DFT results

r²SCAN on HSE06 geometries run on wurtzite GaN in P63mc, vacancy of Ga next to interstitial F, charge +1, spin 3/2, about C3v symmetry, nucleus: N with 3 Ga at 1.92 to 1.93 Å, with the most spin, mean of 3 alike (remark: a state with opposed spins is lower; the ground state is unsure; in a test radical the isotropic part was over 25% off the all-electron value) finished: ¹⁴N isotropic hyperfine coupling constant = 20.7 MHz, axial part b of the ¹⁴N hyperfine interaction (A∥ = a_iso + 2b) = 13.2 MHz
PBEsol + Boltzmann transport with electron-phonon scattering run on L12 Mg3In in Pm-3m (remark: the same calculation in r2SCAN missed its lab check) finished: electron-phonon resistivity ρe-ph at T = 295 K = 5.87 μΩ-cm, λ_mfp at 295 K, from ρλ/ρe-ph = 15.4 nm
rev-vdW-DF2 with HSE06 band edges run on zinc-blende boron phosphide, interstitial carbon, with the pure elements as reservoirs (remark: a lower state may be missing; not checked against measurements) finished: midgap formation energy = 5.60 eV, stable charge state q at midgap EF = 0.00 e
HSE06 ΔSCF on r²SCAN+rVV10 geometries run on bare amorphous InGaZnO4 (remark: its lab check passed, but had no case like this; one small patch, and a learned potential made the glass) finished: oxygen 1s ionisation energy (interior line, approx. 5 Å below the surface, relative to vacuum, calibrated against a single measured line) = 536.05 eV